HSE run on tetragonal AsMgRu (No. 129) finished: calculated bandgap energy = 0.00 eV
HSE run on tetragonal N3Nb2Ta (No. 123) (remark: without LO-TO splitting) finished: highest Γ-point phonon frequency = 565 cm-1
r²SCAN run on In3GaP3Sb (R3m), -1.5% uniaxial strain along [1-100] finished: volume = 26.3 Å³ per atom
BEEF-vdW run on trigonal Al3NiPtRh (No. 156), (0001)-plane biaxial strain: -3% finished: volume = 13.2 Å³ per atom
r²SCAN run on CsKO2 (C2/c) finished: mean high-frequency relative permittivity = 2.782, n_avg (long-wavelength limit, mean over directions) = 1.668
GGA-PBEsol run on beta-cristobalite SiO2 (I-42d) finished: wavenumber of the lowest-lying optical phonon at the Brillouin zone centre (negative if imaginary) = 132.1 cm-1
r²SCAN+rVV10 run on Li2HgGeS2Te2 (Fmm2) finished: calculated smallest direct gap = 0.526 eV
DFT-LDA run on hexagonal CuMgP (No. 186) finished: mh* (harmonic average over directions) = 0.237 m₀, ΔE (vs. F-43m phase) = -49.56 meV/atom
WC run on trigonal ordered Ga0.75Al0.25Sb (No. 156) (remark: doubtful: the gap is so narrow that the bands may be crossed or inverted) finished: calculated bandgap energy = 0.03 eV
PET-MAD-S 1.6 (machine-learned potential) run on rhombohedral CsF3 (caesium trifluoride) (No. 166) finished: E_form = -1.61 eV per atom
SevenNet-0 (machine-learned potential) run on monoclinic MgS6Sr5 (No. 12) finished: volume = 26.3 Å³ per atom
HSE run on orthorhombic AlSe (aluminium monoselenide) (No. 71) finished: volume = 19.9 Å³ per atom